DFT results

Within DFT-r2SCAN, GaRhNiHf (F$\bar{4}$3m, no. 216) is found to have a magnetization M of 0.00 μB per atom. Within DFT-r2SCAN, Ni$_3$Fe$_2$La (P6/mmm, no. 191) is found to have a computed bandgap of 0.00 eV. Within r2SCAN+rVV10, C$_7$H$_6$N$_2$O$_3$S$_2$ (C2/c, no. 15) is found to have a per-atom electron population of the occupied N(2p) states of 3.9, an occupied N 2p band centre relative to the VBM of -6.42 eV, a per-atom electron population of the occupied S(3p) states of 2.6 and an occupied S 3p band centre relative to the VBM of -4.59 eV. Within r2SCAN+rVV10, USc$_3$Rb$_3$Se$_8$ (R$\bar{3}$m, no. 166) is found to have an in-plane (ab) electron effective mass of 1.8 m_e. Within DFT-r2SCAN, Gd$_2$Ge$_2$O$_7$ (P4$_1$2$_1$2, no. 92) is found to have a per-atom electron population of the occupied Ge(4p) states of 1.0, an occupied Ge 4p band centre relative to the VBM of -3.52 eV, a per-atom electron population of the occupied O(2p) states of 5.0 and an occupied O 2p band centre relative to the VBM of -1.81 eV. Cu$_4$BaSi$_2$ (I4/mcm, no. 140) was studied in DFT-r2SCAN, where its Bader volume averaged over Ba sites equals 23.5 Å3, its Bader volume averaged over Cu sites equals 13.3 Å3 and its Bader volume averaged over Si sites equals 18.1 Å3. Within r2SCAN+rVV10, C$_{13}$H$_{18}$O$_3$ (P2$_1$, no. 4) is found to have an electron effective mass along [010] of 5.4 m_e, an effective mass of electrons along the crystallographic a axis of 8.6 m_e and an electron effective mass perpendicular to the ab plane of 41 m_e. Within DFT-r2SCAN, Sn$_2$CaBa$_3$O$_9$ (P$\bar{3}$m1, no. 164) is found to have a magnetization M of 0.13 μB per atom. Within r2SCAN+rVV10 shifted to the HSE06 gap, Y$_2$LaNa$_3$Te$_6$ (C2/m, no. 12) is found to have a refractive index n for 589 nm light polarised normal to (001) of 2.73, a refractive index along the b axis at 589 nm of 2.98 and a refractive index n$_a$ at 589 nm of 2.99. ZnY$_6$Si$_2$ (Immm, no. 71) was studied in DFT-r2SCAN, where its plasma frequency ω$_p$ equals 1.31 eV, its Fermi velocity v$_F$ (rms) equals 1.85 ×10⁵ m/s, its electrical resistivity times electron MFP equals 56.9 ×10⁻¹⁶ Ω m², its smallest principal plasma frequency equals 1.15 eV, its max. plasma freq. equals 1.39 eV and its electrical resistivity times electron mean free path (ρ·λ) for transport along the best axis equals 49.6 ×10⁻¹⁶ Ω m². Within DFT-r2SCAN, V5W5Si6 (Cm) is found to have a density of states at the Fermi level with spin-orbit coupling of 0.63 per eV per atom and an E$_{coh}$ with spin-orbit coupling of 5.96 eV per atom. Within r2SCAN shifted to the HSE06 gap, Mg2TaPt3Sb3 (Cc) is found to have a computed onset energy in excess of the band gap E$_g$ of 0.12 eV, an energy at which direct absorption first reaches 10 per micrometre of 1.15 eV, an absorption coefficient at 589 nm from direct transitions of 31 per μm and a photovoltaic efficiency limit of a 0.5 μm film from direct optical transitions of 11.3 %. Within r2SCAN+U, CrGaCoO$_4$ (P4$_1$22, no. 91) is found to have a magnitude of the Ga quadrupole coupling constant of 8.18 MHz, a maximum gallium nuclear quadrupole resonance (NQR) frequency of 4.09 MHz, an electric field gradient (EFG) V$_{zz}$ at chromium nuclei of -1.40 ×10²¹ V/m², an asymmetry parameter η of the Cr EFG tensor of 0.03, a magnitude of the Cr quadrupole coupling constant of 5.07 MHz and a maximum chromium nuclear quadrupole resonance (NQR) frequency of 2.54 MHz. Within DFT-r2SCAN, Na2Mg5(PO4)4 (P-1) is found to have a ΔH$_f$ of -2.78 eV per atom. Within DFT-r2SCAN, Ru$_2$SmCP (Cmcm, no. 63) is found to have an average Bader charge of Sm of 1.70 e, an average Bader charge of Ru of 0.02 e, an average Bader charge of C of -1.12 e and an average Bader charge of P of -0.62 e. Within DFT-r2SCAN, Pd$_2$CuS$_4$ (Cmmm, no. 65) is found to have an Im ε$_{inter}$ at ħω = 0.5 eV of 8.2, an Im ε$_{inter}$ at ħω = 0.75 eV of 12, an Im ε$_{inter}$ at ħω = 1 eV of 19, an Im ε$_{inter}$ at ħω = 1.25 eV of 22, an Im ε$_{inter}$ at ħω = 1.5 eV of 23 and an Im ε$_{inter}$ at ħω = 2 eV of 23. AgFeCr4Se8 (F-43m) was studied in DFT-r2SCAN, where its average Bader charge of Ag equals 0.35 e, its average Bader charge of Fe equals 1.10 e, its average Bader charge of Cr equals 1.26 e and its average Bader charge of Se equals -0.81 e. Ir$_5$Y$_2$GeB$_2$ (P4/mbm, no. 127) was studied in DFT-r2SCAN, where its resistivity × MFP, worst axis equals 69.5 ×10⁻¹⁶ Ω m². Within DFT-r2SCAN, Tl$_3$Tb (Pm$\bar{3}$m, no. 221) is found to have a density of states at the Fermi level with spin-orbit coupling of 0.56 per eV per atom. Within DFT-r2SCAN, V$_2$HfB$_4$ (Immm, no. 71) is found to have a Bader volume averaged over Hf sites of 10.6 Å3, a Bader volume averaged over V sites of 9.4 Å3 and a Bader volume averaged over B sites of 9.2 Å3. Within DFT-r2SCAN, TcNp$_2$Na$_3$N$_6$ (C2/m, no. 12) is found to have an electron effective mass along [010] of 0.11 m_e, a m$_e$* (2° from [100]) of 3.6 m_e and a m$_e$* (2° from c*) of 34 m_e. ordered K$_{0.5}$Li$_{0.5}$BeF$_3$ (C2/c, no. 15) was studied in DFT-r2SCAN, where its m$_e$* (7° from [10$\bar{1}$]) equals 0.61 m_e and its effective mass of electrons in the plane perpendicular to that direction equals 0.64 m_e. C$_{16}$H$_{18}$ClNO$_3$ (P$\bar{1}$, no. 2) was studied in r2SCAN+rVV10 shifted to the HSE06 gap, where its index of refraction at 589 nm for light polarized 46° from the c-axis equals 1.65, its index of refraction at 40° to the b-axis for a wavelength of 589 nm equals 1.89 and its refractive index for 589 nm light polarised at an angle of 42° to the a-axis equals 3.80. Within DFT-r2SCAN, In$_4$PdIrBa$_2$ (Amm2, no. 38) is found to have a shear modulus of 24.5 GPa, a Young's modulus E of 62.8 GPa, a Poisson's ratio ν of 0.28, a theoretical density of 8.02 g/cm^3, a hydrostatic bulk modulus of 42.4 GPa and a universal anisotropy of 1.1. Within DFT-r2SCAN, IrFeCaSi$_2$ (I$\bar{4}$m2, no. 119) is found to have an average Bader charge of Ca of 1.39 e, an average Bader charge of Fe of 0.12 e, an average Bader charge of Ir of -1.95 e and an average Bader charge of Si of 0.22 e. Within DFT-r2SCAN, Mo$_3$Nb$_2$ (I4/mmm, no. 139) is found to have a Nb 4d projected DOS at the Fermi level (states/eV per Nb atom) of 0.37 and a Mo 4d projected DOS at the Fermi level (states/eV per Mo atom) of 0.46. AuRh$_4$Y$_5$ (P4/mmm, no. 123) was studied in DFT-r2SCAN, where its plasma frequency ω$_p$ equals 4.44 eV, its Fermi velocity v$_F$ (rms) equals 5.73 ×10⁵ m/s, its electrical resistivity times electron MFP equals 15.6 ×10⁻¹⁶ Ω m², its smallest principal plasma frequency equals 4.41 eV, its max. plasma freq. equals 4.52 eV and its electrical resistivity times electron mean free path (ρ·λ) for transport along the best axis equals 14.6 ×10⁻¹⁶ Ω m². Within DFT-r2SCAN, AgPd$_3$Zr$_2$ (P4mm, no. 99) is found to have a bulk modulus B$_0$ of 152 GPa. Cr$_4$WHf (F$\bar{4}$3m, no. 216) was studied in DFT-r2SCAN, where its Im ε$_{inter}$ at ħω = 3 eV equals 23 and its Im ε$_{inter}$ at ħω = 5 eV equals 10. Within DFT-r2SCAN, NpBa$_2$RbO$_5$ (Immm, no. 71) is found to have a volume per atom of 19.8 Å3/atom. PbKCl$_3$ (Cmcm, no. 63) was studied in r2SCAN+rVV10, where its average electron effective mass equals 0.69 m_e. IrNiSb (P4/nmm, no. 129) was studied in DFT-r2SCAN, where its electric field gradient (EFG) V$_{zz}$ at nickel nuclei equals 1.34 ×10²¹ V/m², its asymmetry parameter η of the Ni EFG tensor equals 0.00, its magnitude of the Ni quadrupole coupling constant equals 5.26 MHz, its maximum nickel nuclear quadrupole resonance (NQR) frequency equals 2.63 MHz, its electric field gradient (EFG) V$_{zz}$ at antimony nuclei equals -8.83 ×10²¹ V/m² and its asymmetry parameter η of the Sb EFG tensor equals 0.00.